According to VASP (PBEsol), Be-doped (10^18.43 cm⁻³) AlAs alloyed with 40% GaAs and grown at 500 °C with an anion share of 0.8 has a log₁₀ of the hole density in cm⁻³ of 18.27 and a dopant chemical potential relative to saturation of -0.467 eV.

According to VASP (PBEsol with hybrid band edges), BP incorporating 35% BAs and 10^18.5 silicon atoms per cm³, grown at 700 °C with anion share 0 under a hydrogen pressure of 10^−1 bar and subsequently heat-treated at 600 °C has a log₁₀ of the hole density in cm⁻³ of 18.21, an acceptor energy level of 0.0698 eV, a log10 of the compensating charge density in e/cm³ of 17.09 and a dopant chemical potential relative to saturation of 0.224 eV.

According to HSE (33% exact exchange) defect energies in mass action, SnS, doped with 10^19.7 cm⁻³ Na, grown at 500 °C with anion share 1 has a log₁₀ of the hole density in cm⁻³ of 19.71, a log10 of the compensating charge density in e/cm³ of 15.63 and a dopant chemical potential relative to saturation of -0.0248 eV.

At the DFT code (r2SCAN) level, WS2, doped with 10^20.7 cm⁻³ Nb, grown at 925 °C with anion share 0.9 and 10^−3.5 bar of hydrogen, annealed at 425 °C (remark: hydrogen from H2 or its compound with the anion, whichever gives it the lower chemical potential) shows a log₁₀ of the hole density in cm⁻³ of 20.70, an acceptor energy level of 0.110 eV and a dopant chemical potential relative to saturation of -0.0432 eV.

According to our DFT code (r2SCAN), BAs:Be (N_Be = 10^18.73 cm⁻³, T_growth = 900 °C, anion share = 0.5) has a log₁₀ of the hole density in cm⁻³ of 18.73, an acceptor energy level of 0.0464 eV, a log10 of the solid solubility limit in atoms/cm³ of 19.52 and a dopant chemical potential relative to saturation of -0.366 eV.

At the HSE (25% exact exchange in Si, 33% in Ge) defect energies with mass action level, germanium grown at 900 °C with gallium and tin doping concentrations of 10^19.92 and 10^20 cm⁻³ shows a log₁₀ of the hole density in cm⁻³ of 19.92.

According to our DFT code (r2SCAN), GaSb incorporating 20% GaAs and 10^19.3 zinc atoms per cm³, grown at 600 °C with anion share 0.9 under a hydrogen pressure of 10^−1 bar and subsequently heat-treated at 400 °C has a log₁₀ of the hole density in cm⁻³ of 19.30, a log10 of the solid solubility limit in atoms/cm³ of 20.69 and a dopant chemical potential relative to saturation of -0.709 eV.

At the HSE (33% exact exchange) defect energies in mass action level, Be-doped (10^19.15 cm⁻³) GaP alloyed with 37% GaAs and grown at 950 °C with an anion share of 0.4 shows a log₁₀ of the hole density in cm⁻³ of 19.15.

According to VASP (PBEsol with hybrid band edges), InP incorporating 15% GaP and 10^19.2 magnesium atoms per cm³, grown at 725 °C with anion share 0 under a hydrogen pressure of 10^−1.5 bar and subsequently heat-treated at 375 °C has a log₁₀ of the hole density in cm⁻³ of 17.04, a log10 of the solid solubility limit in atoms/cm³ of 18.83 and a dopant chemical potential relative to saturation of 0.0512 eV.

At the VASP (PBEsol) level, GaSb doped to 10^19.35 cm⁻³ with silicon, grown at 625 °C in 10^−2 bar of hydrogen with the anion chemical potential a fraction 0.5 of the way from the anion-poor to the anion-rich limit, and subsequently annealed at 450 °C shows a log₁₀ of the hole density in cm⁻³ of 19.56, an acceptor energy level of 0.0101 eV, a log10 of the compensating charge density in e/cm³ of 15.18 and a dopant chemical potential relative to saturation of -0.303 eV.

According to VASP (PBEsol), ZnTe:Li,S ([Li] = 10^17.35 cm⁻³, [S] = 10^19.5 cm⁻³) grown at 1000 °C with anion share 1 has a log₁₀ of the hole density in cm⁻³ of 19.50, a log10 of the compensating charge density in e/cm³ of 15.19 and a dopant chemical potential relative to saturation of -0.320 eV.

At the HSE (33% exact exchange) defect energies in mass action level, ZnTe:As (N_As = 10^17.1 cm⁻³, T_growth = 700 °C, anion share = 0.5) shows a log₁₀ of the hole density in cm⁻³ of 17.05 and a dopant chemical potential relative to saturation of -0.611 eV.

At the VASP (PBEsol with hybrid band edges) level, SnSe:Li (N_Li = 10^18.9 cm⁻³, T_growth = 475 °C, anion share = 1) shows a log₁₀ of the hole density in cm⁻³ of 19.10, an acceptor energy level of 0.00087 eV, a log10 of the compensating charge density in e/cm³ of 14.47 and a dopant chemical potential relative to saturation of -0.215 eV.

According to HSE (33% exact exchange) defect energies in mass action, GaAs:Be (N_Be = 10^18.33 cm⁻³, T_growth = 500 °C, anion share = 0.5) has a log₁₀ of the hole density in cm⁻³ of 18.33 and a dopant chemical potential relative to saturation of -0.287 eV.

At the VASP (PBEsol) level, ZnSe:Li (N_Li = 10^17.7 cm⁻³, T_growth = 650 °C, anion share = 1) shows a log₁₀ of the hole density in cm⁻³ of 17.53, a log10 of the compensating charge density in e/cm³ of 13.54 and a dopant chemical potential relative to saturation of -0.714 eV.

At the HSE (25% exact exchange, 33% in cubic BN) defect energies in mass action level, diamond (C) containing 10^19.6 B atoms/cm³, synthesized in 10^−1 bar of hydrogen at 1700 °C and subsequently heat-treated at 600 °C (remark: hydrogen from H2 or its compound with the anion, whichever gives it the lower chemical potential) shows a log₁₀ of the hole density in cm⁻³ of 18.03, a log10 of the solid solubility limit in atoms/cm³ of 19.82 and a dopant chemical potential relative to saturation of -0.161 eV.

At the DFT code (r2SCAN) level, GaSe:Be (N_Be = 10^17.5 cm⁻³, T_growth = 900 °C, anion share = 0) shows a log₁₀ of the hole density in cm⁻³ of 16.53, a log10 of the solid solubility limit in atoms/cm³ of 18.33 and a dopant chemical potential relative to saturation of -0.283 eV.

According to our DFT code (r2SCAN), Ge with 50% Si, doped with 10^20 cm⁻³ Ga, grown at 900 °C with 10^−2.5 bar of hydrogen, annealed at 400 °C has a log₁₀ of the hole density in cm⁻³ of 20.00 and a dopant chemical potential relative to saturation of -0.379 eV.

At the DFT code (r2SCAN) level, 10^20.7 cm⁻³ Ag-doped CdTe from growth at 300 °C and anion share 0.8 shows a log₁₀ of the hole density in cm⁻³ of 19.40, a log10 of the solid solubility limit in atoms/cm³ of 18.86 and a dopant chemical potential relative to saturation of 0.182 eV.

According to VASP (PBEsol with hybrid band edges), 10^17 cm⁻³ Al-doped 4H-SiC from growth at 1300 °C and anion share 0.8 has a log₁₀ of the hole density in cm⁻³ of 15.26, a log10 of the solid solubility limit in atoms/cm³ of 18.73 and a dopant chemical potential relative to saturation of -1.03 eV.

According to VASP (PBEsol with hybrid band edges), Nb-doped (10^20.7 cm⁻³) WS2 alloyed with 34% WSe2 and grown at 1100 °C with an anion share of 0.5 has a log₁₀ of the hole density in cm⁻³ of 20.70, a log10 of the solid solubility limit in atoms/cm³ of 20.51 and a dopant chemical potential relative to saturation of 0.130 eV.

At the VASP (PBEsol) level, ZnTe with 25% CdTe, doped with 10^20.6 cm⁻³ Li, grown at 1000 °C with anion share 1 and 10^0 bar of hydrogen, annealed at 600 °C shows a log₁₀ of the hole density in cm⁻³ of 20.20, an acceptor energy level of 0.0459 eV, a log10 of the compensating charge density in e/cm³ of 19.72, a log10 of the solid solubility limit in atoms/cm³ of 21.21 and a dopant chemical potential relative to saturation of -0.113 eV.

According to VASP (PBEsol), Cu2O:K (N_K = 10^19 cm⁻³, T_growth = 450 °C, anion share = 0.5) has a log₁₀ of the hole density in cm⁻³ of 19.37 and an acceptor energy level of 0.145 eV.

At the HSE06 defect energies in mass action level, MoS2:Nb (N_Nb = 10^19.5 cm⁻³, T_growth = 700 °C, anion share = 0.7) shows a log₁₀ of the hole density in cm⁻³ of 18.40 and a dopant chemical potential relative to saturation of -0.419 eV.